Computed values

ruthenium as an impurity at the Σ = 11 (332) symmetrical tilt boundary about [1-10] in b.c.c. molybdenum, substitutional (Mo replaced), solute loading 4.3 atoms per nm²; LAK + Landauer transport (remark: the same calculation in r2SCAN missed its lab check on pure metals' clean boundaries; the functionals differ widely on the added resistance; may not be converged); solute contribution to the specific grain boundary resistance -0.036 fΩ m²; specific resistance (resistance × area) 0.921 fΩ m²; electron reflection coefficient R (mean) 51.5 %; areal Landauer conductance 0.5598 ×10¹⁵ S/m²
Cu at the Σ5 (001) twist grain boundary in fcc Ir, substituting for Ir, 2.71 solute atoms per nm²; PBEsol + Landauer transport (remark: the same calculation in r2SCAN missed its lab check on pure metals' clean boundaries; may not be converged); solute contribution to the specific grain boundary resistance 0.128 fΩ m²; specific resistance (resistance × area) 0.729 fΩ m²; electron reflection coefficient R (mean) 59.8 %; areal Landauer conductance 0.8201 ×10¹⁵ S/m²
Zn substituting for Al at the Σ5 (310)[001] symmetric tilt grain boundary in θ-CuAl2, 1.1 solutes per nm² of boundary; PBEsol + Landauer transport (remark: the same calculation in r2SCAN missed its lab check on pure metals' clean boundaries; may include another fault beside the boundary; may not be converged); solute contribution to the specific grain boundary resistance 0.010 fΩ m²; specific resistance (resistance × area) 0.457 fΩ m²; electron reflection coefficient R (mean) 30.4 %; areal Landauer conductance 0.6654 ×10¹⁵ S/m²
B in the core of the Σ5 (001) CSL twist boundary in bcc W, solute in interstitial positions, 1.0 per nm² of boundary area; r2SCAN + Landauer transport (remark: this method missed its lab check on pure metals' clean boundaries; may not be converged); solute contribution to the specific grain boundary resistance -0.24 fΩ m²; specific resistance (resistance × area) 1.77 fΩ m²; electron reflection coefficient R (mean) 61.0 %; areal Landauer conductance 0.3443 ×10¹⁵ S/m²